DFT results

Q: What does r2SCAN with HSE06's shift give for amorphous Si0.89Al0.11O0.514N0.954 (remark: a learned potential made the glass)?
A: The theoretical optical gap E_opt from Tauc extrapolation is 5.14 eV and the index of refraction at 633 nm is 1.884.

Task: estimate the r2SCAN with HSE06's shift result for amorphous 84ZrO2·16TiO2 (remark: a learned potential made the glass).
Answer: theoretical optical gap E_opt from Tauc extrapolation 4.33 eV and index of refraction at 633 nm 2.227

Task: estimate the r2SCAN+rVV10 result for amorphous Si48H42N10 at 2.176 g/cm³ (remark: a learned potential made the glass).
Answer: E 82.5 GPa, average bond length d_avg 2.136 Å, per-atom formation energy -0.0259 eV atom⁻¹ and hydrostatic pressure P 6.9 GPa

Task: estimate the r2SCAN with HSE06's shift result for amorphous Ge21Te62Se17 (remark: a learned potential made the glass; this method failed a lab check: Tauc gap, between like materials).
Answer: theoretical optical gap E_opt from Tauc extrapolation 0.690 eV

Task: estimate the r²SCAN result for amorphous Ge42As24Se34 (remark: a learned potential made the glass).
Answer: zero-frequency dielectric constant 19.7

Task: estimate the r²SCAN result for amorphous Fe74Si13Zr7Ta6 (remark: a learned potential made the glass).
Answer: density ρ 7.936 g/cm3, average coordination number Z 12.4, average bond length d_avg 2.644 Å and per-atom formation energy -0.0425 eV atom⁻¹

Q: What does a learned potential give for amorphous Ge35Si15Se39Te11?
A: The density ρ is 4.280 g/cm3, the atomic number density is 34.61 atoms/nm³ and the MCN is 3.021.

Task: estimate the r2SCAN with HSE06's shift result for amorphous 43.8Al2O3·26.6ZrO2·12.5La2O3·17.2TiO2 (remark: a learned potential made the glass).
Answer: theoretical optical gap E_opt from Tauc extrapolation 4.50 eV and index of refraction at 633 nm 1.931

Q: What does r²SCAN give for amorphous Hf74Y15Si11 oxynitride with 20% N (remark: a learned potential made the glass)?
A: The zero-frequency dielectric constant is 18.6.

Q: What does r2SCAN with HSE06's shift give for amorphous Al0.37La0.37Hf0.26O1.268N0.241 (remark: a learned potential made the glass)?
A: The theoretical optical gap E_opt from Tauc extrapolation is 4.13 eV and the index of refraction at 633 nm is 2.044.

Task: estimate the r2SCAN with HSE06's shift result for amorphous 66.7HfO2·33.3Y2O3 (remark: a learned potential made the glass).
Answer: theoretical optical gap E_opt from Tauc extrapolation 5.49 eV and index of refraction at 633 nm 2.040

Task: estimate the r²SCAN result for amorphous Ge17S53Te30 (remark: a learned potential made the glass).
Answer: zero-frequency dielectric constant 11.9

Task: estimate the r2SCAN with HSE06's shift result for amorphous Al43Ca25Si25B7 oxide (remark: a learned potential made the glass).
Answer: theoretical optical gap E_opt from Tauc extrapolation 6.09 eV and index of refraction at 633 nm 1.617

Q: What does r2SCAN+rVV10 give for amorphous 52TiO2·25BaO·15ZrO2·8HfO2 (remark: a learned potential made the glass)?
A: The density ρ is 4.970 g/cm3, the E is 88.0 GPa, the mean cation coordination number is 6.31, the average bond length d_avg is 2.258 Å and the per-atom formation energy is -3.45 eV atom⁻¹.

Q: What does r2SCAN with HSE06's shift give for amorphous 71SnO2·29SiO2 (remark: a learned potential made the glass)?
A: The index of refraction at 633 nm is 1.881.

Q: What does r2SCAN with HSE06's shift give for amorphous 65.6SnO2·26.9GeO2·7.5In2O3 (remark: a learned potential made the glass)?
A: The index of refraction at 633 nm is 2.042.

Task: estimate the r2SCAN+rVV10 result for amorphous Ge50Sb11Te19Se20 (remark: a learned potential made the glass).
Answer: density ρ 5.250 g/cm3, E 33.9 GPa, average coordination number Z 3.14, average bond length d_avg 2.586 Å and per-atom formation energy 0.0200 eV atom⁻¹

Task: estimate the r2SCAN with HSE06's shift result for amorphous 62.6Al2O3·37.4HfO2 (remark: a learned potential made the glass).
Answer: theoretical optical gap E_opt from Tauc extrapolation 5.95 eV and index of refraction at 633 nm 1.802

Q: What does r²SCAN give for amorphous 49.3Ta2O5·50.7TiO2 (remark: a learned potential made the glass)?
A: The zero-frequency dielectric constant is 23.6.

Task: estimate the r2SCAN+rVV10 result for amorphous 64.4SnO2·22.6ZnO·7.9Ga2O3·5.1Al2O3 (remark: a learned potential made the glass).
Answer: density ρ 5.976 g/cm3, E 123 GPa, mean cation coordination number 5.26, average bond length d_avg 2.010 Å and per-atom formation energy -1.87 eV atom⁻¹

Q: What does r²SCAN give for Fe70Co5P25 glass (remark: a learned potential made the glass)?
A: The density ρ is 7.087 g/cm3, the average coordination number Z is 12.0, the average bond length d_avg is 2.544 Å and the per-atom formation energy is -0.161 eV atom⁻¹.

Q: What does r²SCAN give for amorphous Si34Se66 (remark: a learned potential made the glass)?
A: The zero-frequency dielectric constant is 5.74.

Q: What does r²SCAN give for amorphous As25Se75 (remark: a learned potential made the glass)?
A: The zero-frequency dielectric constant is 9.41.

Q: What does r²SCAN give for amorphous 39.7In2O3·41.3ZrO2·19Ga2O3 (remark: a learned potential made the glass)?
A: The zero-frequency dielectric constant is 16.7.